DFT results

Calculations on Cd3Ta(H2PO3)8·4H2O (P1, No. 1) with r2SCAN+rVV10 (remark: the magnetic order is undecided) yield a net magnetic moment of 0.05 μB per atom.

Calculations on a neutral vacancy on the cadmium sublattice (V_{Cd}) in Cd2HgTe3 (Cc, No. 9) (Cd-rich) with r2SCAN+rVV10 yield a formation energy of 2.31 eV.

Calculations on the (0 1 3) surface plane of AsNiZr (Pnma, No. 62) (no spin) with r²SCAN yield a surface energy of 1.66 J/m².

Calculations on Se3Sr (P-42_1m, No. 113) with r²SCAN yield a density of 5.12 g/cm³, an energy above competing phases of 53 meV/atom and a cohesive energy of 3.48 eV/atom.

Calculations on Ga7La3Ni4 (C2/m, No. 12) with r2SCAN+rVV10 yield a volume of 17.8 Å³ per atom.

Calculations on SrScNi (Cmcm) with r²SCAN yield a shear modulus of 14 GPa and a Young's modulus of 38 GPa.

Calculations on Mn6ZnGaN2 (P4/mmm) with r²SCAN yield a net magnetic moment of 0.01 μB per atom.

With r²SCAN, we obtain for Ni7MnS16 (R-3) (remark: the magnetic order is undecided) a largest atomic moment of 4.12 μB and a magnetisation of 0.03 T.

With r²SCAN, we obtain for Al2Ba3P4 (Pnma, No. 62) a formation energy of -1.19 eV per atom.

With r2SCAN+rVV10, we obtain for the (100) surface of K2SnSe3 (P-1) a surface energy of 0.24 J/m².

Calculations on the (1 0 -1) surface plane of Fe7Mn6 (P-1, No. 2) with r²SCAN yield a surface energy of 2.03 J/m².

With RPBE, we obtain for the (0 0 1) surface plane of As2CuGa3Te2 (P-4m2, No. 115) (remark: relaxed again to a volume 9% larger than its try's) an adsorption energy of H by RPBE of 1.21 eV.